[r2SCAN] Ru3U2CoMg3SbO20 in Cmm2: formation enthalpy = -2.14 eV/atom
[SCAN] LaKTe2 in R-3m: formation enthalpy = -1.69 eV/atom
[r2SCAN] Ag2SiO3 (silver metasilicate) in P212121: formation enthalpy = -1.58 eV/atom
[r2SCAN+rVV10] LaP2O6F in P-1: formation enthalpy = -2.97 eV/atom